Computed values

transition-state theory on r²SCAN+rVV10 (no better than guessing on published processes) predicts that the initial uptake of dicarbonyl(methylcyclopentadienyl)(nitrosyl)molybdenum with no inhibitor on TiN(111) bearing a full monolayer of O on the next N sites, one third of them capped with H, vs. amorphous SiO₂ at 4.1 OH/nm² (precursor partial pressure 10 Pa) (remark: this method missed its lab check on sticking probabilities; first steps on ideal surfaces, not a film's selectivity; one patch of a glass that a learned potential made; the slab has a lower form; this approach missed its lab check on selectivity; uptake on oxidised TiN may be too low) has a decimal log of the ratio of uptake rates on oxidized TiN and on SiO₂ at 150 °C of 0.3, a decimal log of the ratio of uptake rates on oxidized TiN and on SiO₂ at 250 °C of 0.1 and a decimal log of the ratio of uptake rates on oxidized TiN and on SiO₂ at 350 °C of 0.0.